compound; space group; case; theory; density of states within about 0.2 eV of the Fermi level [states/eV per atom]; mean Fermi velocity [10⁵ m/s]; spin polarisation near the Fermi level [%]; largest spin moment on one atom [μB]
ReRu2Si; Fm-3m; on the lattice of CrRu2Si; PBE; 1.296; 2.547; 23.52; 0.400